DFT results

r2SCAN gives half-Heusler BiPtLa an energy release (−ΔE) on reactive uptake of N₂ of 1.02 eV per molecule and a relative mass taken up as N₂ in the first step of 2.6 %. r2SCAN gives Ga₆Co₇Cr₃ (#123) (remark: the magnetic order is undecided) a maximum local moment m_max of 2.20 μ_B, a saturation magnetisation μ_0M_s of 0.21 T and a magnitude of the spin polarisation of the Fermi-level density of states of 43 %. r2SCAN gives CdRu₃W₃ (#164) a volumetric mass density of 14.86 g/cm^3, an E_compound − E_competing phases of 190 meV atom⁻¹, a cohesive energy of 6.11 eV/atom and a Fermi-level density of states of 0.74 per eV per atom. r2SCAN predicts that a (112̄0) slab of Be₅B₁₂ (#160) has a γ_surf of 1.62 J/m². r2SCAN+U predicts that Fe₉Mn₃O₁₆ (#3) has a V/N of 10.9 Å³/atom. r2SCAN predicts that AlNi₁₈O₃₈ (#148) has a V/N of 10.1 Å³/atom. r2SCAN predicts that CrB (#62) has a G of 190 GPa and an E of 435 GPa. r2SCAN predicts that AlFe₄Mo₄Si₃ (#6) has a theoretical band gap of 0.00 eV.